At the r2SCAN ΔSCF on r2SCAN+rVV10 geometries level, a surface O atom (bonded to H and Hf, and to Al of the adsorbate; 0.4 Å above the adsorbate-free surface's top heavy atom) beside intact adsorbed AlHMe2 on hydroxylated monoclinic HfO₂(1̄11) surface (2.3 terminal OH/nm², 2.3 bridging OH/nm²) (θ = 0.76 nm⁻²) (remark: its lab check passed, but had no case like this; a bond of the surface opens) shows an O 1s binding energy (referenced to the vacuum level of the adsorbate-free surface, calibrated to one measured line) of 537.14 eV, a XPS chemical shift of O 1s from the substrate component of 1.94 eV, an initial-state part of BE(O 1s) − BE(substrate O 1s) of 0.56 eV and an O 1s XPS shift due to final-state effects, measured from the substrate's own peak of 1.38 eV.